DFT results

r2SCAN predicts that an O atom (bonded to 4 Zn; 2.58 Å from the defect) at an O vacancy holding one H (charge +1; as H on metal; the missing O was bonded to 1 Ga and 2 Zn; nearest metals Zn at 1.9 Å, Zn at 2.1 Å, Ga at 2.1 Å, Zn at 2.8 Å and In at 3.3 Å) in amorphous InGaZnO4 (remark: such values missed their lab check; a learned potential made the glass; includes a lasting rearrangement of the glass) has a quadrupole coupling C_Q of ¹⁷O of -1.93 MHz and a field-gradient asymmetry η of 0.45.
scalar-relativistic Hartree-Fock predicts that a two-atom system of uncharged I and Cs in free space (state: lowest found, energy reference: free atoms) (remark: not checked against measurements) has an interaction energy (2.4 Å apart) of 2.325 eV, an interaction energy (2.6 Å apart) of -0.211 eV and an interaction energy (2.8 Å apart) of -1.624 eV.
r2SCAN with HSE06 band edges gives the point defect Mo_{i} in ordered Ga0.125Al0.875N (Cm) (alloy with ordered site occupancies) (remark: a lower state may be missing; an unsure finite-size correction) a zero phonon line (hole capture at charge +1) of 2.75 eV, a relaxation energy (hole capture at charge +1) of 0.64 eV, a mean phonon energy (hole capture at charge +1) of 85 meV, a lower bound on the Huang Rhys factor (hole capture at charge +1) of 7.5, a classical barrier to nonradiative capture (hole capture at charge +1) of 1.75 eV and an emission width at 300 K (hole capture at charge +1) of 0.57 eV.
r2SCAN+rVV10 gives an O atom (in a molecule with no bond to the surface; bonded to C) of intact adsorbed benzaldehyde on CH3-terminated amorphous SiO2 (4.1 Si-CH3 nm⁻²) (surface coverage 0.69 nm⁻²) (remark: one small patch, and a learned potential made the glass; at best metastable, as a reacted form is lower) a bond length O-C of 1.21 Å and a height above the adsorbate-free surface's top heavy atom of -2.1 Å.